| crystal | symmetry | theory | result |
|---|---|---|---|
| hexagonal MoNiGe | #187 | DFT-PBEsol | single-crystal elastic constant C13 145.2 GPa; single-crystal elastic constant C33 355.1 GPa; single-crystal elastic constant C44 98.03 GPa; ν (Hill average) 0.327; longitudinal sound velocity v_l (polycrystalline) 6.009 km s⁻¹; polycrystalline transverse sound velocity 3.048 km s⁻¹ |
| rhombohedral K₂Na₂HgAs₂ | #166 | DFT-PBEsol | single-crystal elastic constant C13 10.69 GPa; single-crystal elastic constant C33 44.23 GPa; single-crystal elastic constant C44 3.35 GPa; longitudinal sound velocity v_l (polycrystalline) 2.826 km s⁻¹ |
| RbKCaH4 | I4mm | PBEsol+D3(BJ) | single-crystal elastic constant C13 9.06 GPa; single-crystal elastic constant C33 45.86 GPa; single-crystal elastic constant C44 11.14 GPa; ν (Hill average) 0.223; longitudinal sound velocity v_l (polycrystalline) 4.429 km s⁻¹; polycrystalline transverse sound velocity 2.645 km s⁻¹ |
| tetragonal MgSc₂Ga | #123 | DFT-HSE06 | single-crystal elastic constant C13 59.03 GPa; single-crystal elastic constant C33 81.36 GPa; single-crystal elastic constant C44 68.06 GPa; ν (Hill average) 0.245; longitudinal sound velocity v_l (polycrystalline) 5.710 km s⁻¹; polycrystalline transverse sound velocity 3.318 km s⁻¹ |